crystal	space group	system	method	remark	result
triclinic C4N5O3	P-1	at p = 4.5 GPa	HSE06+D3(BJ)	-	density of states within about 0.4 eV of the Fermi level 0.150 states/eV per atom
orthorhombic Hf4Ag3PdCu4	Fmm2	-	r2SCAN	-	density of states within about 0.4 eV of the Fermi level 0.430 states/eV per atom
orthorhombic Pd6AuCu2Sn3	Pmmm	(010)-plane biaxial strain: -1.5%	LDA	-	density of states within about 0.4 eV of the Fermi level 0.456 states/eV per atom
Ba3Cu4Sb4	C2/m	-	BEEF-vdW	-	density of states within about 0.4 eV of the Fermi level 0.243 states/eV per atom
Ni2Mo	P63/mmc	-	LDA	doubtful: the average over energy may be far from the value at the Fermi level itself, and can even change the other way	density of states within about 0.4 eV of the Fermi level 1.415 states/eV per atom
monoclinic Ta3RhCo4Ir4	P2/m	-	PBEsol	-	density of states within about 0.4 eV of the Fermi level 0.738 states/eV per atom
monoclinic ordered Mo0.5W2.5Ir2Ni	Cm	(001)-plane biaxial strain: +1.2%	PBEsol	-	density of states within about 0.4 eV of the Fermi level 0.763 states/eV per atom; energy relative to the unstrained cell 5.325 meV/atom; mean in-plane stress, positive in tension 5.033 GPa
trigonal Ge4Si5C3	P3m1	+1.6% biaxial strain parallel to (0001), zero out-of-plane strain	LDA	-	density of states within about 0.4 eV of the Fermi level 0.119 states/eV per atom
orthorhombic Fe5Ni6Al	Immm	-	HSE06	-	density of states within about 0.4 eV of the Fermi level 0.281 states/eV per atom; spin polarisation near the Fermi level -24.84 %; largest spin moment on one atom 3.344 μB
rhombohedral ordered CaNiSi0.75Ge0.25	R3	(0001)-plane biaxial strain: +3%	HISS	-	density of states within about 0.4 eV of the Fermi level 0.233 states/eV per atom; energy relative to the unstrained cell 14.14 meV/atom; mean in-plane stress, positive in tension 3.757 GPa
cubic SnTe2	Pa-3	starting from the Pbca phase	rVV10	doubtful	density of states within about 0.4 eV of the Fermi level 0.570 states/eV per atom
monoclinic ordered In0.5Ga0.5Se0.125S0.125Te0.75	Pm	-	BEEF-vdW	-	density of states within about 0.4 eV of the Fermi level 0.395 states/eV per atom